Calculated properties

With PBEsol, we obtain for rhombohedral RuFe$_3$Sn$_4$ in R3 (remark: doubtful) an enthalpy of formation of 0.07 eV per atom.
Calculations on hexagonal zirconium carbide in P6$_3$mc (started as P63mc (form 1)) with PBE (remark: doubtful: it includes the strain energy of another functional's geometry) yield an enthalpy of formation of -0.39 eV per atom. When ZrC (Fm-3m) is measured, the formation enthalpy is -196.65 kJ/mol (298 K).